LAK on r²SCAN geometries predicts that an O atom (bonded to 3 In and 1 Zn at 1.90 to 2.38 Å) in amorphous multicomponent oxide with In, Ga and Zn cations in a mole ratio of 4:1:1 (defect-free, melt-quenched sample 4) (remark: such values missed their lab check; a learned potential made the glass) has a C_Q (e²qQ/h) of ¹⁷O of -2.80 MHz.
r²SCAN+rVV10 gives one Kr atom in hydrogenated amorphous silicon carbonitride (SiCN:H) with 21% H (modelled as Si46N32C26H28) (at one cell's lowest site, centred 2.54 Å from the nearest atom of the undisturbed glass, closest contact Kr to H 2.60 Å, at rest) (remark: the glass is a bond-switching model) a q_Bader(Kr) of 0.00 e, a maximum displacement magnitude among the glass matrix atoms of 0.07 Å and a glass strain energy of 0.01 eV.
r²SCAN+rVV10 on rescaled PBEsol geometries predicts that the step (edge ∥ [010]) on the (100) surface (Al termination) of RuAl (ruthenium monoaluminide) in Pm-3m, cubic (one-layer step without reconstruction, taken from a (401) vicinal with 11.9 Å terraces, most stable PBEsol edge at the centre of the chemical potential window, lowest coordination at Al (CN 6), 0.5 more Al per period along the step than bulk and terraces account for) (remark: such dipoles came out smaller than the few measured ones) has a step-induced dipole moment μ per edge repeat (μ > 0 lowers the work function) of -0.467 D.
LAK on r²SCAN geometries gives a Ga atom (bonded to 4 O at 1.79 to 1.89 Å) in amorphous In-Ga-Zn oxide (In:Ga:Zn = 1:3:6) (defect-free, quenched sample 3) (remark: such values missed their lab check; a learned potential made the glass) a ⁷¹Ga NMR quadrupolar coupling parameter C_Q of -15.7 MHz.
B2GP-PLYP-D3(BJ)//ωB97X-D3(BJ) gives gas-phase SH⁺ formation via e⁻ + La(SH)2 → La(SH) + SH⁺ + 2e⁻ (remark: not checked against measurements) a thermochemical onset at 0 K of 14.14 eV.
PBEsol ΔSCF on r²SCAN+rVV10 geometries predicts that a Si atom (in ClSi; bonded to Cl, and to 3 Ir of the surface) of reacted SiH3Cl (split into ClSi (on Ir) and 3 × H (on Ir)) on bare Ir(111) (coverage 0.98 per nm²) (remark: its lab check passed, but had no case like this; other products may be lower) has a BE(Si 2p3/2) relative to the Fermi edge with single-line experimental calibration of 100.42 eV.
DFT-HSE06 predicts that V_O with 2 N substituting for 2 adjacent O, near the amorphous HfO2/amorphous In2O3 interface (at a depth of 5.4 Å in amorphous HfO2 from interface 1) (remark: one site in one model; one charge is only metastable; a nearby site is lower; a lower state of another sort isn't counted; the defect moves or rebonds away from this site; includes a wider rearrangement of the stack; an unsure charge correction; this method missed its lab check) has an ε(+4/+3) − E_VBM, a-In2O3 of 2.44 eV.
PBE0-D3(BJ)//ωB97X-D3(BJ) gives the gas-phase dissociative electron attachment e⁻ + CF3CH2OCF2CHF2 → CHF2CF2OCH2 + CF3⁻ (parent molecule: 1,1,2,2-tetrafluoroethyl 2,2,2-trifluoroethyl ether) (remark: not checked against measurements) a thermochemical onset at 0 K of 2.39 eV.
DFT-HSE06 gives yttrium nickel silicide (Y2Ni3Si5) in Ibam, orthorhombic (r2SCAN-optimized geometry with lattice parameters c < a < b) a ballistic conductance per unit area across the (111) plane of 0.341 ×10¹⁵ S/m².
PBEsol on HSE06 geometries predicts that a vacancy of In next to interstitial H in InGaZnO4 in P2/m (Ga and Zn ordered in rows, charge -1, spin 1/2, on the In site with 6 O at a mean 2.19 Å, about Cs symmetry, nucleus: Zn with 5 O at 1.97 to 2.20 Å, 2.02 Å from the atom with the most spin) (remark: the isotropic part lacks core polarization) has an isotropic part of the zinc-67 hyperfine coupling of -24.6 MHz and a ⁶⁷Zn dipolar hyperfine coupling T (A∥ = a_iso + 2T) of 6.52 MHz.
optB86b-vdW predicts that a 5-layer stack of MoS2 in AbA CaC BcB CbC BcB stacking (anion positions in capital letters, lowest atomic plane first) (remark: not checked against measurements) has an interplanar spacing across the van der Waals gap between layers 1 and 2 from the bottom of 3.037 Å, an interplanar spacing across the van der Waals gap between layers 2 and 3 from the bottom of 3.036 Å, an interplanar spacing across the van der Waals gap between layers 3 and 4 from the bottom of 3.059 Å and an interplanar spacing across the van der Waals gap between layers 4 and 5 from the bottom of 3.060 Å.
DD-PBE0 predicts that nitrogen substituting for oxygen in amorphous indium zinc oxide with In:Zn = 1:2 (for EF at the conduction band minimum and ½N2 and ½O2 reservoirs, at the oxygen site formerly bound to zinc at 2.02 and 2.04 Å and indium at 2.09 and 2.16 Å) (remark: a learned potential made the glass; not checked against measurements, and a related check on crystals missed; a single hole may be bound too weakly; one site in one model) has an E_form, charge state 0 of 4.87 eV.
r²SCAN+rVV10 predicts that the band of the symmetric N-H stretch of weakly hydrogen-bonded NH2 bonded to Si (4 modes per cell) at the reacting site before the step N-H* + Hf(MeCp)2Me(OMe) → N-Hf(MeCp)2(OMe)* + CH4 on β-Si3N4(0001) with 6.0 NH2 and 6.0 NH per nm² (1.5 nm² cell) (remark: such values missed their lab check in r2SCAN+rVV10; rough for a hydrogen-bonded group) has a band position with Morse anharmonic correction of 3339 cm⁻¹.
harmonic transition-state theory on r²SCAN+rVV10//rev-vdW-DF2 gives the reaction MoHCp(CO)3* + O* → MoHCp(CO)2* + CO2* on Mo(110) (remark: the same calculation in rev-vdW-DF2 missed its lab check on barriers; only an estimate, as no saddle converged) a 200 °C forward rate constant per site at unit coverages, log10(k/s⁻¹) of -5.6, a 300 °C forward rate constant per site at unit coverages, log10(k/s⁻¹) of -2.3, a 400 °C forward rate constant per site at unit coverages, log10(k/s⁻¹) of 0.1 and a log10 of the reverse rate coefficient in s⁻¹ per surface site at 300 °C, for unit coverages of the reacting species of 5.3.
scalar-relativistic r²SCAN predicts that a single gas-phase pair of neutral He and Fe atoms (lowest-energy electronic solution found, vs. two non-interacting atoms) (remark: not checked against measurements) has an energy relative to the separated atoms at R = 2 Å of 0.376 eV, an energy relative to the separated atoms at R = 2.2 Å of 0.251 eV, an energy relative to the separated atoms at R = 2.4 Å of 0.169 eV, an energy relative to the separated atoms at R = 2.6 Å of 0.113 eV, an energy relative to the separated atoms at R = 2.8 Å of 0.075 eV and an energy relative to the separated atoms at R = 3 Å of 0.049 eV.
transition-state theory on HSE06-D3(BJ)//r²SCAN+rVV10 predicts that the reaction phenol → OPh* + H* (by O-H scission, opening one of the surface's Si-O bonds) on a-SiO2 (4.1 OH/nm²) (1.45 nm² surface unit cell, gas-phase pressure of 10 Pa) (remark: r2SCAN+rVV10 missed its lab check on sticking probabilities; a lower path may exist; one patch of a glass that a learned potential made; the adsorbed and transition states count from slightly different forms of the surface; the slab has a lower form; with estimated vibrations) has a base-10 logarithm of the unimolecular rate constant from the adsorbed state in s⁻¹ at 250 °C of -2.2.
optB88-vdW//rev-vdW-DF2 gives CH3CH* dissociation into CH3* and CH* on the Al/Rh-terminated RhAl(110) surface (remark: not checked against measurements) a ΔE_rxn (species adsorbed separately) of 0.42 eV.
HSE06+rVV10 on r²SCAN+rVV10 geometries gives a single Co atom on unsupported monolayer hexagonal BN with one B vacancy at 6% equibiaxial tensile strain (remark: the same calculation in r2SCAN+rVV10 missed its lab check) a binding energy at the most stable site, relative to the free atom (positive = bound) of 8.54 eV and an energy change from an adatom on the pristine sheet to the most stable site of -8.08 eV.
HSE06 at r²SCAN's lattice gives a defect pair of a silicon-on-carbon antisite defect and a carbon vacancy (SiC–VC) in 4H-carborundum (4H polytype, charge 0, C1 symmetry, local vibrational mode: the 2nd highest of 2, in a phonon gap) (remark: its lab check passed, but had no case like this) an ω_harm of 652 cm⁻¹.
HSE06 on r²SCAN geometries predicts that an O atom (bonded to 2 In and 1 Zn; 3.18 Å from the defect) at an O vacancy holding one H (charge +1; as H on metal; the missing O was bonded to 4 Zn; nearest metals Zn at 1.9 Å, Zn at 2.1 Å, Zn at 2.4 Å, Zn at 2.8 Å and Zn at 2.9 Å) in amorphous In-Ga-Zn oxide (In:Ga:Zn = 1:1:4) (remark: such values missed their lab check; a learned potential made the glass) has a C_Q (e²qQ/h) of ¹⁷O of 5.43 MHz.
DFT-PBEsol gives anatase TiO2 with 1 Ti replaced by Mg plus 1 Mg interstitial per 16 f.u. (most stable configuration found, fully relaxed cell, orthorhombic Pmm2, parent anatase axes with a ≤ b) (remark: the same calculation in PBEsol on the r2SCAN+rVV10 structure missed its lab check) an optical dielectric constant ε_opt (E ∥ a) of 6.51, a b-axis optical permittivity of 6.34 and an optical dielectric constant along the c axis of 5.91.
r²SCAN on r²SCAN+rVV10 geometries predicts that an N atom (in C8H25N4Zr; bonded to 2 C and Zr; one of 3 alike) of reacted Zr(NMe2)4 (turned into C8H25N4Zr (with H from the slab, on O)) on OH- and H-passivated Si(100)-2×1 (one of each per dimer, OH lining one side of the row and H the other) (surface concentration Γ = 0.85 nm⁻²) (remark: other products may be lower) has an atoms-in-molecules (AIM) charge on N in the ground state of -1.31 e, a QTAIM charge of N in the presence of the core hole, including the hole's charge of -1.21 e, a core-hole-induced increase in the adsorbate's Bader electron count (overestimates CT) of 0.14 and a peak-to-peak variation of the initial-state nitrogen 1s shift among like atoms of 0.25 eV.
r²SCAN+rVV10//rev-vdW-DF2 gives C2H4 adsorbed on an aluminum-terminated γ-TiAl(110) slab (remark: the same calculation in rev-vdW-DF2 missed its lab check on binding energies; the slab's lower magnetic state isn't used) a harmonic ΔG_ads at 200 °C, 10 Pa of 0.80 eV, a harmonic ΔG_ads at 300 °C, 10 Pa of 1.06 eV and a harmonic ΔG_ads at 400 °C, 10 Pa of 1.31 eV.
one-shot HSE06 on r²SCAN+rVV10 orbitals and geometries gives a free-standing (010) slab of antipolar orthorhombic (Pbca) ZrO2 with 6 cation layers (indexing cell 10.1 Å × 5.3 Å × 5.1 Å, O-to-NH substitution density of 2 per 51 Å² per side) (remark: not checked against measurements; sensitive to the arrangement of H; the k-mesh can miss a band edge) an ionization energy averaged over both surfaces of 7.06 eV, a mean of the top- and bottom-surface EAs of 2.64 eV and a calculated band gap (counting any surface states) of 4.42 eV.
scalar-relativistic ωB97M-V gives an isolated pair of neutral Rb and In atoms (lowest electronic state found, relative to the separate atoms) (remark: not checked against measurements) an energy relative to the separated atoms at R = 0.7 Å of 917.6 eV, an energy relative to the separated atoms at R = 0.8 Å of 559.0 eV, an energy relative to the separated atoms at R = 0.9 Å of 343.8 eV, an energy relative to the separated atoms at R = 1 Å of 218.4 eV, an energy relative to the separated atoms at R = 1.1 Å of 143.6 eV and an energy relative to the separated atoms at R = 1.2 Å of 97.11 eV.
ωB97X-D3(BJ) gives gaseous BEtCl⁺ (singlet, cation of: chloro(ethyl)boron) a r(B-C) (center to ligand) of 1.486 Å, a d(B–Cl) of 1.614 Å and an angle C-B-Cl of 179 deg.
DFT-r2SCAN predicts that wurtzite AlN with 27.1% Sc on the cation sublattice ((0001)-oriented film at 0% biaxial strain, single Al35Sc13N48 special quasirandom structure) (remark: not checked against measurements) has an a of 3.231 Å and a lattice constant c of 5.020 Å.
ωB97M-V/C-PCM//B3LYP-D4 with no outer waters and a literature proton hydration energy predicts that the aqueous half-reaction [Ce(HO2)(H2O)7]³⁺ + e⁻ ⇌ [Ce(HO2)(H2O)6]²⁺ + H2O (ligand, in any protonation state: peroxide) (remark: the same calculation in ωB97M-V/SMD missed its lab check) has a standard half-cell reduction potential versus SHE of 2.23 V.
HSE06 on r²SCAN+rVV10 geometries predicts that the polar Pca2₁ phase of ZrO2 with 6.25 cat.% Y and compensating vacancies on 1.56% of O sites ((111) film, biaxial strain ε = +2%, one Zr30Y2O63 quasirandom cell, lowest-lying unconstrained +P to −P path found, 32 f.u.) (remark: not checked against measurements) has a ferroelectric switching barrier of 7.8 meV per formula unit.
DFT-r2SCAN predicts that the V_Ru–O complex in Ru-Al compound Ru2Al3 in I4/mmm, tetragonal (O at a site neighboring 5 Al) has a smallest ħω of the three localized O modes in a rigid host lattice of 38 meV, an energy quantum of the second-highest of the three localised oxygen vibrations with the host held fixed of 38 meV and an energy of the highest of the three local vibrational modes of O in a frozen host lattice of 66 meV.
HSE06 ΔSCF on r²SCAN+rVV10 geometries predicts that a surface O atom (bonded to H and Al, and to Si of the adsorbate; 0.1 Å below the adsorbate-free surface's top heavy atom) beside intact adsorbed Si2Cl6 on amorphous Al2O3 with 7.2 OH per nm² (coverage 0.90 per nm²) (remark: its lab check passed, but had no case like this; one small patch, and a learned potential made the glass; the surface is metastable, as it has a lower form; a bond of the surface opens) has a BE(O 1s) relative to E_vac of the surface prior to adsorption (single-line experimental calibration) of 538.73 eV and an O 1s binding energy shift relative to the substrate peak of 2.74 eV.
ωB97M-V/SMD//B3LYP-D4 gives the second transition state in the aqueous cleavage of the Ga-As bond of GaCl2(H2O)-AsH2 (a cluster model of GaAs) by H3PO4 (3 further explicit waters, etchant at 1 mol/L, a path on which the metal first binds the new group; at this point: 2 H transfers) a Ga-As Wiberg bond order (bond to the leaving group) of 0.85, an IAO partial charge of the central Ga of 0.80 e and an IAO charge q(As) of the leaving atom of 0.19 e.